DFT results

Formula & Space group & System & Functional & Remark & Result & expt. \\
\hline
L12 TaCo3 & Pm-3m & (111) surface, 4.1 Å film & GGA-PBE & - & density of states within about 0.2 eV of the Fermi energy 1.855 states/eV per atom & - \\
Ti3CN2 & P-3m1 & - & GGA-PBE & - & density of states within about 0.4 eV of the Fermi energy 0.373 states/eV per atom & - \\
YbMg2SbBi & P3m1 & - & GGA-PBE & doubtful & E_form -0.64 eV per atom & - \\
anatase titanium dioxide (1 1 0) surface & - & t_film = 5.3 Å & PBEsol+U & - & EA 4.01 eV & TiO2 (anatase, I41/amd): electron affinity 4.1 eV (conduction band minimum relative to vacuum) \\
BiSbTe3 & - & nanosheet & revPBE & - & VBM depth below vacuum 5.13 eV & - \\
marcasite-type iron diselenide (0 1 0) surface & Pnnm & t_film = 11.6 Å & GGA-PBE & doubtful & vacuum work function 4.92 eV & - \\
ordered GaTe0.5Se0.5 & P-3m1 & nanosheet, 3L & LAK & doubtful & EA 3.70 eV & - \\
TiPdSi2 (0 1 0) surface & Pmc2_1 & t_film = 9.5 Å & GGA-PBEsol & - & mean distance to the closest neighbouring atom 2.414 Å; extent of the slab's atomic coordinates along the surface normal 8.807 Å; minimum interatomic distance 2.344 Å & - \\
Ta4C3 & R3m & - & r²SCAN & - & density of states within about 0.4 eV of the Fermi energy 0.256 states/eV per atom & - \\
ordered Mg0.5Zn0.5Se & P3m1 & neutral zinc vacancy, 36-atom supercell, elemental reference states & WC & doubtful: it includes the strain energy of another functional's geometry & defect formation energy 3.54 eV & - \\
cotunnite-type calcium fluoride (0 1 0) surface & - & t_film = 7.3 Å & HSE06@PBE & - & EA 1.13 eV & - \\
SnPb3O4 & I4mm & copper on the tin site, 1 out of 4 & HSEsol & - & computed largest Eg near the Fermi energy 1.765 eV; computed HOMO-LUMO energy gap ΔEHL 1.765 eV; M_tot per cell 1 Bohr magnetons; highest spin moment of any atom 0.694 Bohr magnetons & - \\